Calculations on BaSr2Ag3O6 (C2/m) with DFT-r2SCAN yield a mean distance from Sr to its 8 nearest neighbours of 2.712 Å. Calculations on SrCa2Cu3O6 (C2/m) with DFT-r2SCAN yield a mean distance from Sr to its 8 nearest neighbours of 2.561 Å and a mean distance from Ca to its 8 nearest neighbours of 2.512 Å.